DFT results

| Crystal | System | Functional | ΔE for anion relaxation from the neutral equilibrium structure [eV] |
|---|---|---|---|
| gaseous Cu(thd)2 | name: bis(2,2,6,6-tetramethyl-3,5-heptanedionato)copper | ωB97M-V//ωB97X-D3(BJ) | -0.81 |